initially clean Cu(110) with 5.6 N atoms added per nm², recoil ejection of N from the surface, kick along the outward normal to the N atom, which has 4 N-Cu bonds to the surface and is outermost, 0.72 nm² cell at 0 K, one trajectory after a recoil of 5.747 eV
functional: r2SCAN molecular dynamics
peak retarding force on the recoiling nitrogen atom: 3.54 eV/Å
upward shift of the nitrogen atom where the force is largest: 1.07 angstrom
θ_exit (from the surface normal, as the N comes clear): 5 deg
lateral KE of the ejected N as it comes clear: 0.00 eV
slab KE as N clears the surface: 0.28 eV
maximum atomic displacement in the slab as the N atom clears the surface: 0.35 angstrom